Computed values

As measured, CdSnP2 (I-42d) has an electronic permittivity of 10 (chalcopyrite, 300 K, unpolarized, infrared). tetragonal CdSnP$_2$ in I$\bar{4}$2d was studied in DFT (r2SCAN) (remark: a coarse k-mesh leaves it low), where its relative permittivity (electronic part) equals 9.9.

Within r2SCAN with HSE06 band edges, the a-HfO$_2$/crystalline W$_3$AlC$_4$ interface, interfacial oxygen 4.5 nm⁻² (remark: a learned potential made the glass; doubtful) is found to have a p-type barrier height of 3.946 eV.

I$\bar{4}$2d CuPN$_2$(110) covered by Pnma Nb$_2$C(100) was studied in r2SCAN+rVV10 (remark: this method failed a lab check: work of separation), where its W$_{sep}$ equals 3.55 J m⁻².

Within r2SCAN+rVV10 with dielectric-dependent hybrid r2SCAN band edges, F-43m CuI(100) on F-43m CdSe(100), fit 3 (remark: not checked against measurements) is found to have a barrier height for holes going from CuI to CdSe of 1.14 eV and a barrier height for electrons going from CdSe to CuI of 2.33 eV.